{"compound": "HfMoTiN3", "space_group": "P3m1", "method": "DFT (PBEsol)", "heat of formation [eV per atom]": -1.40}
{"compound": "PbBiSbTe4", "space_group": "No. 119", "method": "PBE+SOC", "remark": "doubtful: it includes the strain energy of another functional's geometry", "heat of formation [eV per atom]": -0.09}
{"compound": "4H-SiC", "space_group": "No. 186", "system": "relaxed from P63mc polymorph 1", "method": "PET-OMat-S (machine-learned potential)", "heat of formation [eV per atom]": -0.26, "lab value": "formation enthalpy -66.6 kJ/mol (4H)"}
{"compound": "Sr2TiTaO6", "space_group": "P4/mmm", "method": "LAK", "remark": "doubtful: it includes the strain energy of another functional's geometry", "heat of formation [eV per atom]": -3.39}
{"compound": "VPtS4", "space_group": "P2/m", "method": "r2SCAN meta-GGA", "remark": "doubtful: it includes the strain energy of another functional's geometry", "heat of formation [eV per atom]": -0.65}
{"compound": "Ta3Nb2C5", "space_group": "No. 8", "method": "DFT (PBEsol)", "heat of formation [eV per atom]": -0.24}
{"compound": "Ca2HfPtO6", "space_group": "No. 12", "method": "DFT (PBEsol)", "heat of formation [eV per atom]": -2.57}
{"compound": "cubic perovskite YAlO3", "space_group": "Pm-3m", "method": "DFT (PBE)", "heat of formation [eV per atom]": -3.17, "lab value": "YAlO3 (perovskite, Pnma): formation enthalpy -1813.4 kJ/mol, or -3.7589 eV/atom (298 K)"}